r²SCAN+D3(BJ) predicts that an isolated sheet of InSnTe (R3̄m, #166) (number of layers: 1) has an electron affinity of 4.28 eV. GGA-PBEsol gives the (010) surface of BeCdSe2 (Pna21) (11.9 Å film) an electron affinity of 3.70 eV. r²SCAN+D4 predicts that the (1 0 0) surface of AlCu₂InTe₄ (I4̄, #82) (film thickness 12.2 Å) has an electron affinity of 3.64 eV. HSE gives a neutral S vacancy (site 2 of 3) in a sheet of S₃Sb₂ (cell size N_atoms = 30) (remark: doubtful) an electron affinity of 3.69 eV. GGA-PBEsol predicts that the (1 0 0) surface of Br₅PRb₂ (I4mm, #107) (film thickness 7.7 Å) has an electron affinity of 3.19 eV. r²SCAN gives the (1 1 0) surface of KRbS (Pnma, #62) (film thickness 10.6 Å) an electron affinity of 1.00 eV. DFT-LDA predicts that the (1 0 0) surface of CGeSi₂ (Fmm2, #42) (film thickness 3.5 Å) has an electron affinity of 4.61 eV. HSE12+SOC gives a (100) film of Na2Tl3Br5 (about 13 Å thick (on the ordered crystal's own axes), with Ag for the outermost Tl) an electron affinity of 3.54 eV. HSE predicts that the (1 0 0) surface of Al₃As₃In₂P₂ (C2, #5) (film thickness 18.2 Å) has an electron affinity of 3.19 eV. HSE predicts that the (1 0 1) surface of Al₂BaSi₂ (I4/mmm, #139) (film thickness 4.0 Å) (remark: doubtful) has an electron affinity of 4.57 eV. N12-SX gives Sb substituting for Bi (site 1 of 2) in a sheet of SnGeBi4Te8 (25% Sb) an electron affinity of 3.95 eV. TASK predicts that the (110) surface of MoO2 (Fm-3m) (8.7 Å film) has an electron affinity of 2.97 eV.